{"formula": "hexagonal ZrRh6Ge4", "sg": "P-6m2", "case": "neutral Zr_Ge defect (9-fold site), 33-site supercell, all Δμ = 0 relative to the elemental phases", "xc": "PET-OMat-S (machine-learned potential)", "formation energy [eV]": 0.74}
{"formula": "tetragonal Zr2PdSi2", "sg": "P4/mbm", "case": "neutral Si_i defect, 40-site supercell, all Δμ = 0 relative to the elemental phases", "xc": "LDA", "remark": "doubtful: it includes the strain energy of another functional's geometry", "formation energy [eV]": 0.38}
{"formula": "Sr2Ga3", "sg": "Fdd2", "case": "(100) surface, 7.8 Å film", "xc": "r2SCAN", "surface energy per unit area [J m-2]": 0.69}
{"formula": "rhombohedral Zr2GaC", "sg": "R-3m", "case": "Cd_Ga defect, Cd doping level: 25%", "xc": "LAK", "density of states within about 0.4 eV of the Fermi energy [states/eV per atom]": 0.372}